Simulation summary

We ran r2SCAN+rVV10 on the reaction Ta-O-H* + LaCp3 → Ta-O-La(C5H5)2* + CpH (next cycle's ligand exchange; following O-H* + TaCl5 → O-TaCl4* + HCl and then O-TaCl4* + H2O → O-TaCl3(OH)* + HCl and then O-TaCl3(OH)* + H2O → O-TaCl2(OH)2* + HCl and then O-TaCl2(OH)2* + H2O → O-TaCl(OH)3* + HCl and then O-TaCl(OH)3* + H2O → O-Ta(OH)4* + HCl; the grafted Ta is bonded to one O and one OH of the surface) on α-cristobalite SiO2(101) with 4.9 single silanols per nm² (1.63 nm² cell) (remark: not checked against measurements) and found that its adsorption energy before reaction (negative if bound) is -1.63 eV, its reaction energy (from the separated reactants to the separated products) is -0.87 eV, its reaction energy (from the separated reactants to the separated products, at the best site found) is -1.25 eV, its reaction energy (from the separated reactants to the adsorbed products, before desorption) is -1.66 eV and its desorption energy of the gaseous product is 0.79 eV.
When the reaction O-H* + Ti(C5Me5)(OMe)3 → O-Ti(C5Me5)(OMe)2* + MeOH (first ligand exchange) on hydroxylated α-Al2O3(0001), with 15.3 bridging OH per nm² (1.37 nm² cell) is calculated with RPBE//r2SCAN+rVV10 (remark: not checked against measurements), the adsorption energy before reaction (negative if bound) is 0.61 eV and the reaction energy (from the separated reactants to the separated products, at the best site found) is 1.62 eV.
We ran HSE06-D3(BJ)//r2SCAN+rVV10 with a ωB97M-V cluster correction on the etch step (*Si)2SiCl2 + F(g) → (*Si)SiCl2F + *Si• (F• breaking the Si-Si back bond; once the site has reacted with 1 Cl2) on Si(111) whose top-layer Si atoms each carry one Cl (1.15 nm² surface cell) (remark: not checked against measurements; an adsorbed atom starts beneath the surface; includes the strain of a crowded layer) and found that its adsorption energy before reaction (negative if bound) is -0.18 eV.
We ran r2SCAN+rVV10 on the etch step XeF2(g) → 2 F (each on 1 In) + Xe (near the surface, with no covalent bond to it) (XeF2 breaking its Xe-F bond) on InP(110) at zero adsorbate coverage (1.47 nm² surface cell) (remark: not checked against measurements) and found that its adsorption energy before reaction (negative if bound) is -0.71 eV and its reaction energy (from the separated reactants to the product) is -3.82 eV.
When the reaction Mg(C5H5)2(g) + H* → MgC5H5* + C5H6(g) (exchange with a surface group; the molecule's C atom bonds to the surface group's H atom, and the rest of the molecule stays on the surface) at a surface N adatom on H-passivated GaN(0001) (2×2) surface with N adatoms (1.05 nm² surface cell) is calculated with RPBE//r2SCAN+rVV10 (remark: not checked against measurements; a bond of the adsorbed molecule has already changed), the adsorption energy before reaction (negative if bound) is 0.65 eV.
When the reaction O-H* + GaCl3 → O-GaCl2* + HCl (first ligand exchange) on hydroxylated rutile SnO2(110) with 4.7 terminal OH and 4.7 bridging OH per nm² (1.29 nm² surface cell) is calculated with r2SCAN+rVV10 (remark: not checked against measurements; other bonds change too; sensitive to the slab's thickness), the adsorption energy before reaction (negative if bound) is -1.86 eV.
When the reaction O-H* + AsCl3 → O-AsCl2* + HCl (first ligand exchange) on hydroxylated monoclinic HfO2(-111), with 2.3 terminal OH and 2.3 bridging OH per nm² (1.31 nm² cell) is calculated with rev-vdW-DF2//r2SCAN+rVV10 (remark: not checked against measurements; includes a rearrangement of the surface; the reference surface relaxed to a lower form; the surface rearranged as it relaxed), the adsorption energy before reaction (negative if bound) is -1.17 eV.
We ran RPBE//r2SCAN+rVV10 on the ligand transfer O* + SiF4 → O-SiF3* + F*, which hands F to a top Y atom (originally bonded to 5 O) on bare bixbyite Y2O3(111) (1.94 nm² cell) (remark: not checked against measurements) and found that its adsorption energy before reaction (negative if bound) is -1.36 eV.
When the reaction BCl3(g) → BCl2* + Cl* (dissociative adsorption) at two bonded surface atoms (bare Ge and bare Ge) on otherwise H-terminated Ge(110) (1.36 nm² surface cell) is calculated with RPBE//r2SCAN+rVV10 (remark: not checked against measurements), the adsorption energy before reaction (negative if bound) is 0.23 eV and the reaction energy (from the separated reactants to the product) is -0.31 eV.
When the reaction NH3(g) + H* → NH2* + H2(g) (exchange with a surface group; the molecule's H atom bonds to the surface group's H atom, and the rest of the molecule stays on the surface) at a surface In atom on otherwise clean InN(11-20) (1.40 nm² cell) is calculated with RPBE//r2SCAN+rVV10 (remark: not checked against measurements), the adsorption energy before reaction (negative if bound) is -1.01 eV, the reaction energy (from the separated reactants to the separated products) is 0.35 eV, the reaction energy (from the separated reactants to the adsorbed products, before desorption) is 0.41 eV and the desorption energy of the gaseous product is -0.06 eV.
We ran r2SCAN+rVV10 on the etch step (*N)2(*NH)Sn(NH2) + HF(g) → (*N)2(*NH)SnF + NH3(g) (HF replacing NH2; Sn in place of the reacting Si atom) on β-Si3N4(0001) with 6.0 NH2 and 6.0 NH per nm² (1.50 nm² cell) (remark: not checked against measurements) and found that its adsorption energy before reaction (negative if bound) is -0.90 eV, its reaction energy (from the separated reactants to the separated products) is -0.67 eV, its reaction energy (from the separated reactants to the adsorbed products, before desorption) is -0.93 eV and its desorption energy of the gaseous product is 0.26 eV.
We ran RPBE//r2SCAN+rVV10 on the etch step *ZrF4 + HCl(g) → *ZrF4-Cl + H (on 1 O), where Cl is shared with Zr (HCl splitting its H-Cl bond) on fluorinated monoclinic ZrO2(-111), with 18.0 F per nm² (before the step the site Zr has bonds of 1.97, 1.99 and 2.24 (to O) and 2.02, 2.07, 2.16 and 2.36 Å (to F), 1.33 nm² slab cell) (remark: not checked against measurements; the surface is metastable, as it has a lower form) and found that its adsorption energy before reaction (negative if bound) is 0.22 eV.